1. overall ALD reaction Mo(CH2CHCH2)4(g) + 24 N2O(g) → Mo(s) + 12 CO2(g) + 10 H2(g) + 24 N2(g): rev-vdW-DF2 (remark: this method missed its lab check, putting depositions too far uphill) ΔE_rxn (electronic) -54.48 eV, Gibbs free energy of reaction at 200 °C and 1 bar partial pressure of each gas -71.35 eV, Gibbs free energy of reaction at 300 °C and 1 bar partial pressure of each gas -74.27 eV, Gibbs free energy of reaction at 400 °C and 1 bar partial pressure of each gas -77.25 eV
2. Si(100)-(2×1):Cl with one Cl on each dimer atom, etch step (*Si)SiCl3 + Cl(g) → *Si• + SiCl4(g) (Cl• breaking the last Si-Si back bond; once the site has reacted with 2 Cl2), periodic surface cell, 1.18 nm² in area: HSE06-D3(BJ)//r2SCAN+rVV10 with a CCSD(T) cluster correction (remark: this method missed its lab check on barriers; includes the strain of a crowded layer; semilocal DFT tends to lower or remove radicals' barriers) reaction barrier with respect to the adsorbed reactant 0.62 eV
3. single Mn atom on freestanding 1T-ZrS2 monolayer with one S vacancy in the top S layer, adatom binding site reached from the lower side: r2SCAN+rVV10 electrons lost by Mn according to Bader charge analysis 0.59 e, nearest-neighbour Mn–S distance 2.24 Å, nearest-neighbour Mn–Zr distance 2.87 Å
4. perovskite-phase SrTiO3 with Ba occupying 1 of the Sr sites in 4 formula units, (111) film at 0% biaxial strain, space group Pm, pseudocubic axes a ≤ b ≤ c: PBEsol on r2SCAN+rVV10 geometries (remark: not checked against measurements; for one orientation of the dopants) ⟨Z*_aa⟩ of Ba 2.73 e, bb component of the Born effective charge tensor averaged over Ba sites 2.76 e, mean Ba Born charge Z* parallel to the c axis 2.76 e, ⟨Z*_aa⟩ of Sr 2.57 e, bb component of the Born effective charge tensor averaged over Sr sites 2.57 e, mean Sr Born charge Z* parallel to the c axis 2.57 e
5. the gas-phase dissociative ionization e⁻ + Mo(CO)2(N2) → Mo(CO)(N2) + CO⁺ + 2 e⁻: CCSD(T)//ωB97X-D3(BJ) (remark: not checked against measurements; some of this molecule's thresholds have a large triples correction; a ground state's spin is unsure) thermodynamic threshold (T = 0 K) 16.28 eV
6. gas-phase reaction MoOCl2 → MoCl2 + O: a collision-limit estimate on ωB97M-V//PBE0-D3(BJ) with Lindemann falloff (remark: not checked against measurements) upper-limit log10 k (k in s⁻¹) at 300 °C with 100 Pa of N2 as bath gas -43.2
7. (100)-oriented orthorhombic HfO2 on amorphous SiO2, model's 26 O atoms bonded to two Hf and one Si in the amorphous SiO2 in a stack: PBEsol on HSE06 geometries (remark: atoms' shifts narrowly missed their lab check; one small model of the interface; includes this model's interface dipole) mean initial-state O 1s binding-energy shift (relative to the mean line inside the orthorhombic HfO2) 0.03 eV, lowest initial-state O 1s binding-energy shift (relative to the mean line inside the orthorhombic HfO2) -0.65 eV, highest initial-state O 1s binding-energy shift (relative to the mean line inside the orthorhombic HfO2) 0.62 eV
8. Rh on Ru's site in amorphous Ru46W28N26, mean over sites: RPBE on r2SCAN geometries (remark: not checked against measurements; a learned potential made the glass; some hops end in hardly any well; only 2 sites gave a value; sites were chosen for an easy hop of the host's atom) vacancy-mediated migration barrier into an adjacent Ru vacancy 0.60 eV, difference in vacancy-mediated diffusion activation energy from Ru self-diffusion, taken as barrier difference less vacancy binding energy -0.36 eV
9. AlEt3 adsorbed on bare NiSi(010), in the setting Pnma, whose b is the shortest axis, coverage 0.89 per nm², intact: r2SCAN+rVV10 (remark: the thin slab distorts; the surface is metastable, as it has a lower form; at best metastable, as a reacted form is lower in r2SCAN+rVV10) slab deformation energy 0.32 eV, distortion energy of the adsorbate, E_dist,ads 1.38 eV, adsorbate-slab interaction energy, excluding deformation energies -3.44 eV, nonlocal dispersion contribution to the adsorption energy -0.67 eV
10. amorphous In-Ga-Zn-O (In:Ga:Zn = 5:1:3), In atom (with a share of the trapped electrons; neighbours O at 2.12, 2.14, 2.25 and 2.32 Å; nearest metal Zn at 2.62 Å; 3.66 Å from the defect) at interstitial H (charge -1; as a hydroxyl; nearest metals Zn at 2.4 Å, In at 2.6 Å, Zn at 2.6 Å, In at 2.7 Å and Zn at 2.9 Å): HSE06 on r2SCAN geometries (remark: such values missed their lab check, which had only other elements; a learned potential made the glass; it may ionize in a larger cell; metals trap two of the electrons, and in HSE06 such forms are almost never as stable as charge +1; includes a lasting rearrangement of the glass) ¹¹⁵In NMR quadrupolar coupling parameter C_Q -356 MHz, asymmetry parameter of the nuclear quadrupole interaction 0.28
11. non-crystalline Si3N4 with 4.3 surface NH2 and 4.3 surface NH per square nanometer, reaction N-H* + HfCpCl3 → N-Hf(C5H5)Cl2* + HCl (HfCpCl3 = trichloro(cyclopentadienyl)hafnium) at a full inhibitor layer of acetic acid (bound by AcOH + NH2* → C2H3O2* + NH3; 4.3 per nm²), less one molecule per cell,, A = 1.16 nm², P = 10 Pa: transition-state theory on r2SCAN+rVV10 (remark: not checked against measurements; its edge-sharing tetrahedra may be unusually reactive; one patch of a glass that a learned potential made; the slab has a lower form; with estimated vibrations) log10 of the net rate per site in s⁻¹ at 150 °C, ignoring competing reactions -8.7, log10 of the net rate per site in s⁻¹ at 250 °C, ignoring competing reactions -6.0, log10 of the net rate per site in s⁻¹ at 350 °C, ignoring competing reactions -5.5
12. wurtzite AlN, N-site O (O_N), net charge -1, off-centre O in the optimised geometry: PBEsol (partly with r2SCAN force constants) + T-matrix (remark: not checked against measurements; the defect's scattering is probably a little low; a weak resonance can come from the cell's size) resonance frequency for phonon scattering 2.8 THz
13. the gas-phase dissociation WO2F → WO2 + F: B2GP-PLYP-D3(BJ)//ωB97X-D3(BJ) (remark: not checked against measurements) bond dissociation energy at 0 K 6.23 eV
14. (Mg + F)-doped rutile TiO2 (8-f.u. cell, 1 Ti replaced with Mg, 2 O replaced with F), lowest arrangement found, stress-free, space group C2/m, the ideal rutile cell's axes a ≤ b, single domain at 0 K and fixed strain: r2SCAN+rVV10 with PBEsol's Born charges and ε∞ (remark: this method missed its lab check; undoped rutile TiO2 comes out much too soft) secant permittivity along b between ±1 MV/cm 97.7, P_ind along b at 1 MV/cm 8.56 μC/cm2, energy stored per unit volume in a 1 MV/cm field parallel to b 3.83 J/cm³
15. a-Ga2O3 with interstitial F, site occupied as fluoride at defect charge -1, F shared by two Ga cations 1.86 and 2.23 Å away, electron chemical potential at the CBM, ½F2 reference state: HISS (remark: a learned potential made the glass; not checked against measurements; one site in one model) formation energy of the defect in the -1 charge state -3.98 eV
16. one C atom on free-standing monolayer 1H-WS2 with one S vacancy in the upper face: HSE06-D3(BJ) on r2SCAN+rVV10 geometries (remark: barely checked against measurements) E_ads at the preferred site (vs. isolated atom, > 0 if bound) 7.17 eV